{"compound": "Br segregated at the Σ3 (111)[1-10] symmetric tilt grain boundary in fcc Cu", "system": "solute coverage of one atom per 0.66 nm²", "method": "RPBE", "remark": "the same calculation in r2SCAN missed its lab check", "solute segregation energy to the lowest-energy site from a substitutional site in bulk Cu (negative if bound) [eV]": 0.02}